Computed values

compound & symmetry & functional & remark & magnetization M [μB per atom] \\
\hline
NaTa(BO3)2 & R-3 & DFT (r2SCAN) & - & 0.0 \\
HfTi4P5 & R-3m & DFT (r2SCAN) & - & 0.0 \\
chalcopyrite copper indium telluride & - & DFT (PBE) & - & 0.0 \\
H6HfNaOs & F-43m & DFT (r2SCAN) & - & 0.1 \\
MnO6Ru2 & P6_3/mcm & r²SCAN+U & - & 0.1 \\
CaK2S5Y2 & R3m & r²SCAN+rVV10 & - & 0.0 \\
ILa2Ru2 & P6_3/mmc & r²SCAN+rVV10 & the magnetic order is undecided & 0.3 \\
Br6CdK2Mg & P2_1/c & DFT (r2SCAN) & - & 0.0 \\
VO2 (vanadium dioxide) & Fd-3m & DFT (PBE) & - & 0.3 \\
CaMnSn & P-62m & DFT (r2SCAN) & - & 0.0 \\
Li2LaCu4 & I4/mmm & DFT (r2SCAN) & - & 0.0 \\
Ag3F14V2 & R-3m & r²SCAN+U & the magnetic order is undecided & 0.1 \\
ScTeCl & P63mc & DFT (PBE) & - & 0.0 \\
Cl6CrMn2 & P4_2/mnm & r²SCAN+U & - & 0.0 \\
Au2InMg & Fm-3m & DFT (PBE) & - & 0.0 \\
F4Rb2Sr & Cmce & DFT (r2SCAN) & - & 0.0 \\
Cd2Ir & P4/mmm & DFT (r2SCAN) & - & 0.0 \\
CrO4Y2 & Immm & r²SCAN+U & - & 0.0 \\
6H hexagonal perovskite BaFFeO2 & - & r²SCAN+rVV10 & the magnetic order is undecided & 0.3 \\
ClO8Si2Y3 & Pnma & DFT (r2SCAN) & - & 0.0 \\
IrNaRhSb2 & P4/nmm & DFT (r2SCAN) & - & 0.0 \\
Fe4K3O16P4 & P1 & DFT (r2SCAN) & the magnetic order is undecided & 0.3 \\
Nb3Tl & Pm-3n & DFT (r2SCAN) & - & 0.0 \\
H2Lu2SeTe & Pmc2_1 & rev-vdW-DF2 & - & 0.0 \\
KO3Ru & R-3 & DFT (r2SCAN) & - & 0.0 \\
Li2CoSiO4 (lithium cobalt silicate) & I-42m & r²SCAN+U & - & 0.0 \\
KBO2 (potassium metaborate) & R32 & hybrid DFT (HSE06) & - & 0.0 \\
Li2MgTl & Fm-3m & DFT (PBE) & - & 0.0 \\
As4Os3Te2 & Pnnm & r²SCAN+rVV10 & - & 0.0 \\
HfLuTe & I4/mmm & r²SCAN+rVV10 & - & 0.0 \\
RbCuNpS3 & Cmcm & DFT (r2SCAN) & - & 0.5 \\
BrN3OZr3 & Cmcm & DFT (r2SCAN) & - & 0.0 \\